First-principles data

Within optB88-vdW, FeCo3Ge in Cmcm is found to have a magnetic moment of 1.33 μB per atom.
Within LDA+U+SOC, TmIn3 in Pm-3m is found to have a magnetic moment of 0.20 μB per atom.
Within DFT-LDA, a (010)-oriented CrAl surface in Pnma (4.1 Å film) (remark: doubtful) is found to have a magnetic moment of 0.06 μB per atom.
Within DFT (PBEsol), the (100) surface of CoSi in Pnma (7.9 Å film) is found to have a magnetic moment of 0.25 μB per atom.
MnCu3O4 in Fmmm was studied in hybrid DFT (HSE06), where its magnetic moment equals 0.50 μB per atom.
Within HISS, the (10-11) surface of Ti3In2 in R-3m (7.8 Å film) is found to have a magnetic moment of 0.81 μB per atom.
A thin (10-10)-oriented layer of Ba2TiMnSe6 (about 12 Å thick) was studied in HISS (remark: not the ground state), where its magnetic moment equals 0.30 μB per atom.
NaFeO6I in P312 was studied in vdW-DF2, where its magnetic moment equals 0.22 μB per atom.